First-principles data

LDA predicts that Te-site S (S_Te) (site 1 of 4) in In₇GaTe₄Se₄ (Pm) (substituted fraction x = 1/8) (remark: doubtful: it includes the strain energy of another functional's geometry) has a ΔE_sub of -0.7 eV.
HSE06 gives Ti₂Ru₃Ga(101̄0) (P3̄m1) (film thickness 7.4 Å) a WF of 4.0 eV.
HSE06 predicts that LaYBi (P4/nmm) has an incompressibility of 55 GPa.
PBEsol gives Rh-site Pt (Pt_Rh) in Rb₂K₂RhO₄ (C2/m) (substituted fraction x = 1/4) (remark: doubtful) a total spin magnetic moment of the cell of 7 Bohr magnetons and a maximum local spin moment of 1.357 Bohr magnetons.
mBEEF predicts that a neutral I monovacancy (V_I) in Mn₂Cl₂BrI (Cm) (24-atom supercell, elemental reference states) (remark: doubtful: it includes the strain energy of another functional's geometry) has an E_f of 2.5 eV.
r2SCAN gives Ge-site Al (Al_Ge) in GeSi₈C (Cm) (substituted fraction x = 1/4) a calculated gap between the highest occupied and lowest unoccupied levels of 0.000 eV.
PBEsol predicts that Sc substituting for Ru in layered perovskite Sr2RuO4 (I4/mmm) (1 in 5) (remark: doubtful: the cells may be in different spin or electronic states, so their differences needn't come from the stated change) has a ΔE_sub of -6.5 eV.
PBEsol gives cubic calcium fluoride(311) (film thickness 21.2 Å) an electron affinity χ of 1.4 eV.
PBEsol predicts that Y₄Sc₂O₉ (P2₁/c) has an ω_max(Γ) of the simulation cell of 754.9 1/cm.
PBEsol gives LaRhNiSi₂(100) (I4̄m2) (film thickness 6.1 Å) a WF of 3.8 eV.
PBEsol predicts that Ta-site W (W_Ta) in NaBi₂TaO₆ (R3) (substituted fraction x = 1/4) (remark: doubtful: differences from other cells or methods may come from unequal k-meshes, smearings or other settings) has a maximum local spin moment of 0.330 Bohr magnetons.
optB86b-vdW+SOC predicts that the (110) surface of CoV (Pm-3m) (8.1 Å film) (remark: doubtful: it includes the strain energy of another functional's geometry) has a surface energy γ of 2.5 J m-2.